DFT results

Formula & Method & Remark & σ$_{sites}$ of the occupied KS defect level, charge 0 [eV] \\
\hline
O-site vacancy in a low-density amorphous InGaZnO$_4$ model (5.24 g/cm³) & HSE06 (relaxed in HSE06) & a learned potential made the glass; probably too shallow; leaves out levels buried in the valence band & 0.23 \\